{"compound": "O interstitial near the amorphous HfO2/monolayer WS2 interface", "system": "0.1 Å into the monolayer WS2 from interface 1, bonded to 1 S at charge 0, bonded to 1 H + 1 Hf at charge -2", "method": "TASK", "remark": "one site in one model; shallow levels aren't counted; the defect moves or rebonds away from this site", "equilibrium charge state at EF = E_VBM of monolayer WS2 [e]": 0.00, "stable defect charge at EC − EF = 0 in 1L WS2 [e]": -2}